Calculated properties

r2SCAN ΔSCF on HSE06 geometries run on Al₂O₃ on In₀.₅Ga₀.₅As(001) with As termination, Al atom (bonded to 5 O at 1.78 to 1.98 Å; bonded to the added O; 1.6 Å into the amorphous Al2O3 from the interface) at an As dangling bond (backed by one Al, one Ga and one In) with added OH (charge 0; 0.6 Å into the In0.5Ga0.5As from the interface) in a stack (remark: atoms' shifts narrowly missed their lab check; one small model of the interface; the alloy is an ordered stand-in; the frozen core made Al's shifts 12% off in test molecules) finished: Al 2p chemical shift from the average binding energy in the bulk-like region of the amorphous Al₂O₃ in the absence of the defect = 0.08 eV
r2SCAN ΔSCF run on hexagonal BN, antisite B on the N sublattice neighboring Al at the B position, at the measured lattice, charge +2, atom: Al with 3 N at 2.00 to 2.24 Å and 4 B at 2.11 to 2.53 Å, part of the defect (remark: such values missed their lab check, which had only other elements) finished: Al 2p core-level shift with respect to Al_B in the 0 charge state = 3.23 eV, initial-state term of ΔEB(Al 2p) (reference: Al on the B site, defect charge 0) = 3.80 eV, core-hole screening contribution to the Al 2p binding-energy shift with respect to substitutional Al_B with charge 0 = -0.57 eV